Computed values

Co in Fm-3m, free-standing 1.8 nm thick (111) film, 9 atomic layers | r2SCAN on rescaled PBEsol geometries (remark: a lower magnetic state may have been missed) | highest atom-resolved magnetic moment 1.91 μB | lowest signed atom-resolved magnetic moment (positive along the largest moment) 1.87 μB | sum of local magnetic moments per 9-atom cell 16.99 μB
elemental rhodium in Fm-3m, cubic, freestanding nanowire (growth direction [110], diameter 0.96 nm), 14 atoms per unit cell | RPBE on rescaled r2SCAN geometries (remark: functionals differ widely on its moments) | highest atom-resolved magnetic moment 0.44 μB | lowest signed atom-resolved magnetic moment (positive along the largest moment) 0.09 μB | sum of local magnetic moments per 14-atom cell 4.68 μB